Computed values

K2Hg(SeO3)2 (space group R-3m) by r2SCAN → nearest neighbours (Se–O) 1.70 Å, nearest neighbours (Hg–O) 2.39 Å, nearest neighbours (K–O) 2.80 Å
ordered BaIn2Sn1.5Ge0.5 (space group P-4m2) by HSE06 → theoretical band gap 0.00 eV